Relaxed structures from a DFT study of Ru on B's site in free-standing monolayer h-BN

They can include metastable forms and reference structures, such as a clean host or a free molecule. Learned potentials proposed many of the starting structures, and made any amorphous part.

A slab (B80N81Ru, charge +1, net moment 2 μB), relaxed in rev-vdW-DF2:
162
Lattice="22.5838 0 0 -11.2919 19.5581 0 0 0 16" pbc="T T F"
B 10.039 0.002 7.101
B 12.545 0.002 7.1
N 10.036 1.45 7.106
N 12.546 1.45 7.108
B 8.784 2.175 7.127
B 11.291 2.175 7.103
B 13.799 2.176 7.134
N 8.781 3.622 7.122
N 11.291 3.622 7.103
N 13.8 3.623 7.131
B 7.53 4.347 7.141
B 10.037 4.347 7.106
B 12.544 4.347 7.11
N 7.527 5.794 7.122
N 10.036 5.795 7.102
N 12.545 5.795 7.106
N 15.054 5.795 7.134
B 6.275 6.52 7.127
B 8.783 6.519 7.105
B 11.291 6.519 7.101
B 13.798 6.52 7.113
B 16.306 6.521 7.14
N -3.766 7.97 7.125
N -1.255 7.97 7.136
N 1.255 7.968 7.132
N 3.765 7.968 7.116
N 6.274 7.967 7.105
N 8.783 7.967 7.102
N 11.291 7.967 7.105
N 13.8 7.967 7.108
N 16.309 7.968 7.113
B -5.022 8.694 7.108
B -2.511 8.695 7.112
B 0 8.695 7.113
B 2.512 8.695 7.106
B 5.021 8.693 7.099
B 7.529 8.691 7.101
B 10.037 8.69 7.109
B 12.545 8.69 7.112
B 15.054 8.691 7.108
N -5.019 10.141 7.093
N -2.509 10.142 7.082
N 0.001 10.141 7.078
N 2.511 10.141 7.077
N 5.02 10.141 7.086
N 7.529 10.14 7.106
N 10.038 10.14 7.129
N 12.546 10.14 7.132
N 15.055 10.14 7.113
B -6.274 10.862 7.107
B -3.764 10.865 7.083
B -1.254 10.867 7.071
B 1.256 10.867 7.068
B 3.766 10.866 7.076
B 6.274 10.863 7.098
B 8.784 10.862 7.131
B 13.801 10.861 7.138
N -6.272 12.311 7.124
N -3.764 12.314 7.082
N -1.254 12.315 7.059
N 1.256 12.315 7.056
N 3.766 12.315 7.072
N 6.275 12.313 7.11
B -5.017 13.035 7.111
B -2.508 13.038 7.071
B 0.001 13.039 7.055
B 2.511 13.039 7.063
B 5.02 13.037 7.096
N -5.018 14.486 7.136
N -2.509 14.488 7.078
N 0.001 14.489 7.056
N 2.511 14.489 7.068
N 5.021 14.488 7.114
B -3.761 15.21 7.114
B -1.253 15.213 7.068
B 1.256 15.213 7.063
B 3.764 15.212 7.096
N -3.763 16.661 7.132
N -1.254 16.662 7.078
N 1.256 16.662 7.073
N 3.766 16.662 7.115
B -2.506 17.386 7.106
B 0.001 17.386 7.077
B 2.508 17.387 7.097
N -2.509 18.835 7.117
N 0 18.835 7.087
N 2.509 18.836 7.112
B 7.533 0.002 7.162
B 15.05 0.003 7.159
N 7.526 1.449 7.164
N 15.056 1.451 7.171
B 6.277 2.176 7.217
B 16.304 2.178 7.234
N 6.272 3.621 7.191
N 16.308 3.624 7.213
B 5.023 4.348 7.217
B 15.051 4.349 7.156
B 17.557 4.353 7.244
N -2.514 5.803 7.23
N 2.511 5.798 7.215
N 5.018 5.793 7.163
N 17.563 5.797 7.182
B -1.259 6.528 7.206
B 1.257 6.526 7.198
B 3.768 6.523 7.161
B 18.813 6.527 7.175
B 11.292 10.86 7.153
N 8.785 12.313 7.168
N 11.293 12.311 7.209
N 13.801 12.311 7.18
B 7.528 13.032 7.156
B 10.039 13.031 7.23
B 12.548 13.028 7.24
B 15.059 13.029 7.174
N -7.523 14.479 7.228
N 7.528 14.483 7.201
B -6.268 15.204 7.206
B 6.272 15.208 7.174
N 6.273 16.661 7.218
B -5.011 17.384 7.199
B 5.015 17.386 7.175
N -5.015 18.834 7.215
N 5.015 18.836 7.203
B 5.036 0.002 7.314
B 17.547 0.005 7.308
N 5.018 1.449 7.312
N 17.564 1.453 7.33
N 3.764 3.621 7.311
N 18.815 3.627 7.349
B 2.519 4.36 7.313
B 20.06 4.368 7.343
N -0.001 5.8 7.257
N 10.041 14.484 7.326
N 12.549 14.481 7.346
B 8.778 15.193 7.305
B 13.812 15.188 7.341
N -6.269 16.657 7.257
B 7.516 17.378 7.343
B 3.772 2.177 7.403
B 18.806 2.185 7.439
N 1.259 3.638 7.436
B -0.003 4.368 7.394
B 11.295 15.194 7.435
N 8.773 16.644 7.406
B -7.51 17.372 7.395
N -7.511 18.83 7.438
N 7.509 18.834 7.408
N -1.267 3.652 7.472
N -8.763 16.635 7.471
N 2.515 1.452 7.616
B 10.012 17.332 7.65
B 2.564 0.001 7.673
B 20.015 0.004 7.653
N 20.067 1.461 7.662
B -1.288 2.24 7.728
B 1.282 2.22 7.672
N 11.299 16.648 7.658
B -9.996 17.323 7.726
N 9.902 18.755 7.913
N -0.002 1.622 8.033
N -9.888 18.745 8.035
Ru 11.257 19.538 8.945

A slab (B80N81Ru, net moment 1 μB), relaxed in rev-vdW-DF2:
162
Lattice="22.5838 0 0 -11.2919 19.5581 0 0 0 16" pbc="T T F"
B -2.51 8.692 7.037
B 0 8.692 7.03
B 2.51 8.692 7.036
N -5.019 10.141 7.034
N -2.51 10.141 6.999
N 0 10.14 6.988
N 2.51 10.141 6.999
N 5.019 10.141 7.034
B -3.765 10.865 7.008
B -1.255 10.865 6.981
B 1.255 10.865 6.981
B 3.765 10.865 7.008
N -3.765 12.314 6.999
N -1.255 12.314 6.965
N 1.255 12.314 6.965
N 3.765 12.314 6.999
B -5.019 13.039 7.036
B -2.51 13.039 6.981
B 0 13.039 6.962
B 2.51 13.039 6.981
B 5.019 13.039 7.036
N -2.51 14.488 6.987
N 0 14.488 6.965
N 2.51 14.488 6.987
B -3.765 15.212 7.029
B -1.255 15.212 6.981
B 1.255 15.212 6.981
B 3.765 15.212 7.03
N -1.255 16.661 6.999
N 1.255 16.661 6.999
B -2.51 17.386 7.036
B 0 17.386 7.008
B 2.51 17.386 7.036
N 0 18.834 7.034
B 7.529 0 7.124
B 10.037 0.001 7.058
B 12.547 0.001 7.058
B 15.055 0 7.124
N 7.526 1.449 7.148
N 10.037 1.449 7.083
N 12.547 1.449 7.083
N 15.058 1.449 7.148
B 8.781 2.173 7.116
B 11.292 2.173 7.088
B 13.803 2.173 7.116
N 8.782 3.622 7.125
N 11.292 3.622 7.104
N 13.802 3.622 7.125
B 7.527 4.346 7.147
B 10.037 4.346 7.112
B 12.547 4.346 7.112
B 15.057 4.346 7.147
N 5.018 5.793 7.148
N 7.528 5.794 7.125
N 10.037 5.795 7.114
N 12.547 5.795 7.114
N 15.056 5.794 7.125
N 17.566 5.793 7.148
B -3.765 6.52 7.124
B -1.255 6.52 7.134
B 1.255 6.52 7.134
B 3.765 6.52 7.124
B 6.273 6.518 7.116
B 8.782 6.519 7.112
B 11.292 6.519 7.112
B 13.802 6.519 7.112
B 16.311 6.518 7.116
N -3.765 7.968 7.065
N -1.255 7.968 7.056
N 1.255 7.968 7.056
N 3.765 7.968 7.064
N 6.273 7.967 7.083
N 8.783 7.968 7.103
N 11.292 7.968 7.113
N 13.801 7.968 7.103
N 16.31 7.967 7.083
B -5.019 8.692 7.058
B 5.019 8.692 7.058
B 7.528 8.692 7.088
B 10.037 8.693 7.112
B 12.547 8.693 7.112
B 15.056 8.692 7.088
N 7.529 10.142 7.083
N 10.038 10.142 7.125
N 12.546 10.142 7.125
N 15.055 10.142 7.083
B -6.274 10.865 7.058
B 6.274 10.865 7.058
B 8.783 10.867 7.116
B 11.292 10.867 7.147
B 13.8 10.867 7.116
N -6.274 12.314 7.064
N 6.274 12.314 7.064
N 8.784 12.316 7.147
N 13.8 12.316 7.147
B -7.528 13.038 7.124
B 7.528 13.038 7.124
N -5.019 14.488 7.055
N 5.019 14.488 7.055
B -6.273 15.211 7.133
B 6.273 15.211 7.134
N -3.764 16.661 7.055
N 3.764 16.661 7.055
B -5.018 17.385 7.134
B 5.018 17.385 7.134
N -2.509 18.834 7.064
N 2.509 18.834 7.064
B 6.271 2.173 7.217
B 16.313 2.173 7.218
N 6.273 3.622 7.198
N 16.311 3.622 7.198
B 5.017 4.344 7.218
B 17.567 4.344 7.218
N -2.511 5.798 7.169
N 0 5.798 7.188
N 2.511 5.798 7.169
N 11.292 12.315 7.197
B 10.038 13.041 7.217
B 12.546 13.041 7.217
N -7.526 14.485 7.169
N 7.526 14.485 7.169
N -6.271 16.659 7.187
N 6.271 16.659 7.187
N -5.015 18.834 7.169
N 5.015 18.834 7.169
B 5.027 0 7.293
B 17.556 0 7.293
N 5.018 1.449 7.318
N 17.566 1.449 7.318
N 3.764 3.621 7.318
N 18.82 3.621 7.318
B -2.513 4.354 7.293
B 0 4.356 7.341
B 2.513 4.354 7.293
N 10.038 14.488 7.317
N 12.546 14.488 7.317
B -8.778 15.205 7.292
B 8.778 15.205 7.292
B -7.519 17.38 7.341
B 7.519 17.38 7.341
B 3.763 2.172 7.43
B 18.821 2.172 7.43
N -1.262 3.641 7.413
N 1.262 3.641 7.413
B 11.292 15.213 7.429
N -8.769 16.645 7.412
N 8.769 16.645 7.413
N -7.508 18.83 7.412
N 7.508 18.83 7.413
N 2.518 1.454 7.667
N 20.066 1.454 7.667
B -1.268 2.218 7.707
B 1.268 2.218 7.707
N 11.292 16.651 7.667
B -10.005 17.351 7.706
B 10.005 17.351 7.707
B -8.737 19.547 7.707
B 8.737 19.547 7.707
N 0 1.625 8.04
N -9.884 18.745 8.04
N 9.884 18.745 8.041
Ru 0 0 9.038

A slab (B80N81Ru, charge -1), relaxed in rev-vdW-DF2:
162
Lattice="22.5838 0 0 -11.2919 19.5581 0 0 0 16" pbc="T T F"
N -1.255 12.314 6.843
N 1.255 12.314 6.843
B 0 13.039 6.837
N 0 14.488 6.842
B 0 8.689 6.949
N -2.51 10.14 6.915
N 0 10.14 6.882
N 2.51 10.14 6.912
B -3.765 10.865 6.938
B -1.255 10.864 6.874
B 1.255 10.864 6.873
B 3.765 10.865 6.936
N -3.766 12.314 6.913
N 3.766 12.314 6.912
B -2.511 13.039 6.872
B 2.511 13.039 6.872
N -2.511 14.488 6.879
N 2.511 14.488 6.88
B -3.767 15.214 6.945
B -1.256 15.213 6.871
B 1.256 15.213 6.872
B 3.767 15.214 6.947
N -1.255 16.662 6.91
N 1.255 16.662 6.912
B 0 17.386 6.935
B 10.036 0 7.042
B 12.548 0 7.044
N -3.764 7.968 7.038
N -1.255 7.967 6.991
N 1.255 7.967 6.989
N 3.764 7.967 7.034
B -5.018 8.691 7.047
B -2.509 8.689 6.977
B 2.509 8.689 6.974
B 5.018 8.691 7.043
N -5.019 10.141 7.001
N 5.019 10.141 6.998
B -6.274 10.867 7.045
B 6.274 10.867 7.043
N -6.274 12.315 7.034
N 6.274 12.315 7.034
B -5.021 13.041 6.973
B 5.021 13.041 6.973
N -5.02 14.488 6.986
N 5.02 14.488 6.988
N -3.765 16.661 6.985
N 3.765 16.661 6.989
B -2.512 17.386 6.971
B 2.512 17.386 6.974
N -2.51 18.834 7.031
N 0 18.834 6.997
N 2.51 18.834 7.035
B 7.524 -0.001 7.115
B 15.06 -0.001 7.12
N 10.036 1.448 7.105
N 12.548 1.448 7.107
B 11.292 2.171 7.127
B -3.761 6.517 7.123
B -1.253 6.516 7.099
B 1.253 6.516 7.097
B 3.761 6.517 7.118
N 6.272 7.967 7.105
N 16.312 7.967 7.11
B 7.526 8.693 7.126
B 15.057 8.693 7.129
N 7.528 10.143 7.106
N 15.056 10.143 7.108
B -7.529 13.043 7.118
B 7.529 13.043 7.118
B -6.276 15.215 7.094
B 6.276 15.215 7.097
B -5.023 17.386 7.093
B 5.023 17.386 7.098
N 7.525 1.448 7.171
N 15.059 1.448 7.176
B 8.778 2.171 7.153
B 13.806 2.171 7.157
N 6.271 3.621 7.248
N 8.781 3.621 7.187
N 11.292 3.621 7.17
N 13.803 3.621 7.19
B 7.522 4.343 7.207
B 10.035 4.344 7.184
B 12.548 4.344 7.186
B 15.061 4.343 7.212
N -2.51 5.797 7.159
N 0 5.798 7.159
N 2.51 5.797 7.155
N 5.016 5.793 7.172
N 7.526 5.794 7.187
N 10.037 5.795 7.195
N 12.547 5.795 7.196
N 15.058 5.794 7.191
N 17.568 5.793 7.178
B 6.269 6.516 7.154
B 8.78 6.519 7.184
B 11.292 6.519 7.196
B 13.804 6.519 7.187
B 16.315 6.516 7.159
N 8.782 7.969 7.169
N 11.292 7.969 7.196
N 13.802 7.969 7.171
B 10.036 8.695 7.185
B 12.547 8.695 7.186
N 10.037 10.143 7.188
N 12.547 10.143 7.188
B 8.783 10.871 7.155
B 11.292 10.872 7.208
B 13.801 10.871 7.156
N 8.783 12.318 7.173
N 11.292 12.317 7.249
N 13.801 12.318 7.173
N -7.526 14.486 7.153
N 7.526 14.486 7.155
N -6.271 16.659 7.154
N 6.271 16.659 7.158
N -5.017 18.833 7.152
N 5.016 18.833 7.157
B 6.262 2.168 7.256
B 16.321 2.168 7.262
N 16.313 3.621 7.254
B -2.506 4.348 7.313
B 2.506 4.348 7.309
B 5.009 4.339 7.257
B 17.575 4.339 7.263
B 0 4.35 7.347
B 10.038 13.05 7.258
B 12.545 13.05 7.258
B -8.779 15.214 7.307
B 8.779 15.214 7.309
B -7.525 17.383 7.343
B 7.525 17.383 7.347
B -6.274 19.554 7.306
B 6.274 19.554 7.312
N 5.016 1.447 7.352
N 17.567 1.447 7.358
N -1.26 3.643 7.437
N 1.261 3.643 7.435
N 3.761 3.621 7.354
N 18.822 3.621 7.359
N 10.037 14.49 7.355
N 12.547 14.49 7.354
N -8.767 16.645 7.432
N 8.767 16.645 7.435
N -7.507 18.828 7.432
N 7.507 18.828 7.437
B 3.747 2.163 7.481
B 18.837 2.163 7.486
B 11.292 15.231 7.482
N 2.517 1.453 7.734
N 20.067 1.453 7.738
N 11.292 16.652 7.735
B -1.251 2.216 7.791
B 1.251 2.216 7.789
B -9.998 17.367 7.788
B 9.998 17.367 7.79
B -8.747 19.533 7.787
B 8.748 19.533 7.791
N 0.001 1.651 8.169
N -9.862 18.733 8.167
N 9.863 18.732 8.169
Ru 0.001 -0.001 9.163
